First-principles data

Within r²SCAN-D4//PBE0-D3(BJ), the gas-phase reaction Al(CH3O)Cl2 → AlCl2 + CH3O (remark: not checked against measurements) is found to have a Δ<sub>r</sub>H(298 K) of 438.8 kJ mol⁻¹.
an interstitial Na atom in organosilicate glass (SiCOH) with one methyl per three Si atoms (net charge +1, mean of the cells) was studied in HSE06 on r²SCAN geometries (remark: not checked against measurements; the glass is a bond-switching model), where its migration barrier over 10 Å from the lowest-energy site equals 0.60 eV.
Within r2SCAN, Mg substituting for In (MgIn) in bixbyite indium oxide [Ia-3, cubic] (indium site of C2 point symmetry, defect with charge +1 e) is found to have an on-site IFC of Mg (softest axis) of 7.7 eV/Å², a middle eigenvalue of the on-site force-constant matrix of Mg of 11.4 eV/Å² and a maximum principal value of the onsite force-constant tensor Φ<sub>ii</sub> of the magnesium atom of 12.4 eV/Å².
the gas-phase ion-pair formation e⁻ + Ge(iPr)Cl3 → Ge(iPr)Cl2⁺ + Cl⁻ + e⁻ was studied in PBE0-D3(BJ)//ωB97X-D3(BJ) (remark: not checked against measurements), where its 0 K thermochemical threshold energy equals 7.87 eV.
The reaction AlEt3 → AlEt2* + Et* (AlEt3 = triethylaluminium) at a full inhibitor layer of (dimethylamino)trimethylsilane (bound by SiMe3(NMe2) → SiC5H14N* + ½ H2; 2.0 per nm²), less one molecule per cell, on bare molybdenum(110) (1.54 nm² surface unit cell) was studied in r²SCAN+rVV10, where its Bader charge on the reacting Al atom in the transition state equals 1.89 e and its Bader charge on the reacting C atom in the transition state equals -0.37 e.
Within r²SCAN+rVV10, Pca2₁ Hf<sub>0.5</sub>Zr<sub>0.5</sub>O<sub>2</sub> with 12.5% Gd on cation sites, compensated by vacancies on 3.12% of O sites ((001) epitaxial film, -2% biaxial strain, alloy modeled by one Hf<sub>14</sub>Zr<sub>14</sub>Gd<sub>4</sub>O<sub>62</sub> SQS) (remark: not checked against measurements) is found to have an orientationally averaged static dielectric constant, clamped cell of 22.8, an ε<sub>⊥</sub> (static, normal to the film plane, fixed strain) of 26.3, a mean electronic dielectric constant of 4.78, an ε<sub>aa</sub>(0) at fixed strain, a being the long axis of 19.7, a clamped static relative permittivity along b of 22.3 and a clamped static relative permittivity along the polar axis c of 26.3.
Within r2SCAN, one added water molecule (whole or as two hydroxyls) in amorphous In-Zn oxide (In:Zn = 1:2) (at a site beside a void where it rests at charge 0 as two hydroxyls, with O bonded to Zn at 2.07 Å, Zn at 2.09 Å, In at 2.19 Å, and O bonded to Zn at 2.17 Å, In at 2.20 Å, Zn at 2.21 Å) (remark: a learned potential made the glass; not checked against measurements, and a related check on crystals missed; one site in one model) is found to have an energy of the hydroxyl pair with respect to the undissociated molecule of -0.60 eV.
Within PBEsol ΔSCF on r²SCAN+rVV10 geometries, a Ga atom (bonded to 3 C, and to O of the surface) of intact adsorbed GaMe3 on Ru(0001), with a quarter layer of O in hcp hollows (2×2) (coverage 0.99 per nm²) (remark: its lab check passed, but had no case like this; its calibration, in a metal, may not carry over; at best metastable, as a reacted form is lower) is found to have a BE(Ga 2p3/2) relative to the Fermi edge with single-line experimental calibration of 1115.83 eV.